Computed values

- bare Ru(0001), reaction HfCpCl3 → C5H4Cl3Hf* + H* (by C-H scission; HfCpCl3 = trichloro(cyclopentadienyl)hafnium) at a full inhibitor layer of acetic acid (bound by AcOH → C2H3O2* + ½ H2; 7.6 per nm²), less one molecule per cell,, 1.57 nm² cell, gas at 10 Pa: transition-state theory on rev-vdW-DF2//r²SCAN+rVV10 (remark: not checked against measurements; with estimated vibrations) log10 of the rate constant of the reaction from the adsorbed state in s⁻¹ (250 °C) -2.9
- hydrogenated amorphous silicon carbide (SiC:H) with 42% H: r²SCAN on r²SCAN+rVV10 cells (remark: the glass is a bond-switching model) static dielectric constant 5.76, electronic dielectric constant 4.25